Computed values

With LC-ωPBE-D3(BJ)/SMD//B3LYP-D4 with no outer waters, we obtain for the aqueous conversion of [Zn(C2H4NO2)(H2O)4]⁺ (octahedral, singlet, ligand bound by 1 O on N and 1 carbonyl O, protonated at amide N) to [Zn(C2H4NO2)(H2O)3]⁺ (trigonal bipyramidal, singlet, ligand bound by 1 O on N and 1 carbonyl O, protonated at amide N) (balanced by liquid water; ligand, in any protonation state: acetohydroxamate) (remark: not checked against measurements) a standard Gibbs free energy change at 25 °C of -1.2 kJ/mol.